Simulation summary

Mg4Ag5Cd (P4/mmm) by r2SCAN -> elastic shear modulus 28 GPa, E-modulus 75 GPa
HfZr3 (P63/mmc) by r2SCAN+rVV10 -> elastic shear modulus 47 GPa, E-modulus 122 GPa
zinc gallium sulfide ZnGa2S4 (P-42m, tetragonal) by r2SCAN -> elastic shear modulus 35 GPa, E-modulus 87 GPa
CaSiF6 (Fm-3m) by r2SCAN -> elastic shear modulus 29 GPa, E-modulus 76 GPa
Ba3YMg4 intermetallic (P4/mmm, tetragonal) by r2SCAN -> elastic shear modulus 14 GPa, E-modulus 34 GPa
hafnium tantalum silicide HfTaSi (Fmmm, orthorhombic) by r2SCAN -> elastic shear modulus 127 GPa, E-modulus 309 GPa
tantalum iron silicide TaFeSi (Pnma, orthorhombic) by r2SCAN+rVV10 -> elastic shear modulus 116 GPa, E-modulus 292 GPa
Sc4Pd2In5 intermetallic (Pbam, orthorhombic) by r2SCAN -> elastic shear modulus 33 GPa, E-modulus 87 GPa
Ta2ReOs (Fm-3m) by r2SCAN -> elastic shear modulus 139 GPa, E-modulus 362 GPa
hafnium tin carbide Hf5Sn3C (P63/mcm, hexagonal) by r2SCAN -> elastic shear modulus 79 GPa, E-modulus 196 GPa
zinc vanadium oxide Zn4V2O9 (P21, monoclinic) by r2SCAN+U -> elastic shear modulus 36 GPa, E-modulus 98 GPa
yttrium uranium oxide Y3U2O10 (C2/m, monoclinic) by r2SCAN+U -> elastic shear modulus 77 GPa, E-modulus 205 GPa
NaBeSb (P63/mmc) by r2SCAN -> elastic shear modulus 27 GPa, E-modulus 65 GPa
CrOs3 intermetallic (P63/mmc, hexagonal) by r2SCAN -> elastic shear modulus 213 GPa, E-modulus 527 GPa
RhSi31B16P16 (C2, monoclinic) by r2SCAN -> elastic shear modulus 95 GPa, E-modulus 228 GPa
skutterudite Sn3Ir2Se3 (R-3, rhombohedral) by r2SCAN+rVV10 -> elastic shear modulus 62 GPa, E-modulus 156 GPa
rubidium zinc molybdenum oxide Rb2Zn2Mo3O12 (P21/c, monoclinic) by r2SCAN+U -> elastic shear modulus 18 GPa, E-modulus 47 GPa
Au7Hg intermetallic (Fm-3m, cubic) by r2SCAN+rVV10 -> elastic shear modulus 15 GPa, E-modulus 43 GPa
gahnite (ZnAl2O4) by r2SCAN+U -> elastic shear modulus 110 GPa, E-modulus 281 GPa [measured: shear modulus 95.1 GPa (gahnite, Voigt-Reuss-Hill average, Brillouin scattering), Young's modulus 242 GPa (spinel, ceramic, fully dense)]
TaW (Cmmm) by r2SCAN -> elastic shear modulus 77 GPa, E-modulus 209 GPa
TiBi intermetallic (P4/nmm, tetragonal) by r2SCAN+rVV10 -> elastic shear modulus 10 GPa, E-modulus 28 GPa
NiAgBi2 (P-3m1) by r2SCAN+rVV10 -> elastic shear modulus 29 GPa, E-modulus 77 GPa
Sb2OF8 (C2/c, monoclinic) by r2SCAN+rVV10 -> elastic shear modulus 17 GPa, E-modulus 43 GPa
potassium hafnium telluride K4HfTe4 (P42/nmc, tetragonal) by r2SCAN+rVV10 -> elastic shear modulus 6 GPa, E-modulus 16 GPa